DFT results

We ran TASK on Mg4Sn2STe5 (space group P3m1) and found that its calculated direct gap E<sub>g</sub>,dir is 1.299 eV.
We ran DFT-LDA on CdZn<sub>7</sub>O<sub>8</sub> (space group P3m1) and found that its calculated direct gap E<sub>g</sub>,dir is 0.220 eV.
We ran HSE06+D3(BJ) on CdI2-type SnSe<sub>2</sub> and found that its calculated direct gap E<sub>g</sub>,dir is 1.856 eV, its G<sub>H</sub> is 24.45 GPa, its isotropic Young's modulus in the Voigt–Reuss–Hill (VRH) scheme is 61.13 GPa, its polycrystalline Poisson's ratio ν (Hill average) is 0.250, its longitudinal acoustic velocity (polycrystalline average) is 3.435 km/s and its polycrystalline shear wave velocity is 1.983 km/s. Experimentally, SnSe2 (P-3m1) has a smallest direct gap of 1.62 eV (CdI2 type, single crystal, 300 K, forbidden direct transitions, optical absorption edge).
When MgCdZn<sub>5</sub>O<sub>7</sub> (space group R3m) is calculated with HSE, the calculated direct gap E<sub>g</sub>,dir is 1.951 eV.